Simulation summary

| formula | system | theory | remark | result |
|---|---|---|---|---|
| hydrogen-terminated silicon (110) surface with one H atom on each topmost Si | methoxo(methyl)bis(methylcyclopentadienyl)hafnium adsorbed, 1.25 nm² of surface per supercell | optB88-vdW//r²SCAN+rVV10 | not checked against measurements | adsorption energy for molecular (undissociated) adsorption, negative if favourable -0.81 eV |
| m-ZrO2(-111) hydroxylated with 4.5 bridging OH nm⁻² | MoCl5 adsorbed on a full inhibitor layer of butylphosphonic acid (bound by BuPO3H2 + OH* → PC4H10O3* + H2O; 4.5 per nm²), 1.33 nm² of surface per supercell | r²SCAN+rVV10 | not checked against measurements; the reference layer relaxed to a lower form | adsorption energy for molecular (undissociated) adsorption, negative if favourable -0.67 eV |
| OH-terminated amorphous SiO2 (4.1 OH nm⁻²) | trimethylgallium adsorbed on a full inhibitor layer of (dimethylamino)trimethylsilane (bound by SiMe3(NMe2) + H* → SiC3H9* + C2H7N; 2.8 per nm²), less one molecule per cell,, 1.45 nm² of surface per supercell | transition-state theory on r²SCAN+rVV10 | not checked against measurements; one patch of a glass that a learned potential made; the slab has a lower form; with estimated vibrations | log10 of the rate coefficient for molecular desorption in s⁻¹ at 150 °C 11.7 |
| SiC (4H polytype, (0001) surface, one OH bound to each top Si) | reaction O-H* + Ru(PhEt)(Et-chd) → O-Ru(Et-chd)(PhEt·H)* (Ru(PhEt)(Et-chd) = (1-ethyl-1,4-cyclohexadiene)(ethylbenzene)ruthenium), 0.98 nm² supercell, gas pressure 10 Pa | transition-state theory on optB88-vdW//r²SCAN+rVV10 | r2SCAN+rVV10 missed its lab check on sticking probabilities; a lower path may exist; crowded by its periodic images; on the hexagonally stacked one of this polytype's two terraces; the product can fall back, so it assumes a further step that takes 1 s; with estimated vibrations | log10 of the net turnover frequency in s⁻¹ at 150 °C, neglecting competing reactions -21.0; log10 of the net turnover frequency in s⁻¹ at 250 °C, neglecting competing reactions -19.9; log10 of the net turnover frequency in s⁻¹ at 350 °C, neglecting competing reactions -19.1; log10 of the net turnover frequency in s⁻¹ at 450 °C, neglecting competing reactions -18.6 |
| native oxide of Co metal (wurtzite CoO(0001) model, 5.7 bridging OH groups per nm²) | reaction O-[C3H9Si]* + Ru(EtCp)2 → O-Ru(EtCp)* + [C3H9Si]EtCp (Ru(EtCp)2 = bis(ethylcyclopentadienyl)ruthenium) at a full inhibitor layer of (dimethylamino)trimethylsilane (bound by SiMe3(NMe2) + H* → SiC3H9* + C2H7N; 2.8 per nm²), less one molecule per cell,, 1.40 nm² supercell, gas pressure 10 Pa | transition-state theory on optB88-vdW//r²SCAN+rVV10 | not checked against measurements; a higher saddle may lie on the way; from a constrained structure, not a true saddle; this method nearly closes the oxide's gap; with estimated vibrations | log10 of the forward rate constant from the adsorbed state (s⁻¹) at 250 °C -24.0 |
| clean copper (111) surface | bis(cyclopentadienyl)dimethylhafnium adsorbed on a full inhibitor layer of acetic acid (bound by AcOH → C2H3O2* + ½ H2; 6.7 per nm²), less one molecule per cell,, 1.48 nm² of surface per supercell | transition-state theory on r²SCAN+rVV10 | not checked against measurements; with estimated vibrations | log10 of the rate coefficient for molecular desorption in s⁻¹ at 150 °C 12.1 |
| bare TiN(100) surface | reaction [C4H9S]* + AlHMe2 → Me* + [C4H9S]AlHMe (AlHMe2 = hydridodimethylaluminium) at a full inhibitor layer of butanethiol (bound by BuSH → C4H9S* + ½ H2; 5.6 per nm²), 1.78 nm² of surface per supercell | rev-vdW-DF2//r²SCAN+rVV10 | not checked against measurements; other bonds change too; the reference layer relaxed to a lower form; the top may be a constrained point on the way into the layer | transition-state level, with the zero of energy at the separated reactants 0.97 eV |
| bare Rh(111) | reaction Ru(tmm)(CO)3 → C7H5O3Ru* + H* (by C-H scission; Ru(tmm)(CO)3 = tricarbonyl(trimethylenemethane)ruthenium) at a full inhibitor layer of (dimethylamino)trimethylsilane (bound by SiMe3(NMe2) → SiC5H14N* + ½ H2; 2.0 per nm²), less one molecule per cell,, 0.99 nm² cell | optB88-vdW//r²SCAN+rVV10 | not checked against measurements; crowded by its periodic images; its electronic state is in doubt; r2SCAN+rVV10's magnetism here may be an artefact | E_a from the adsorbed state 0.49 eV |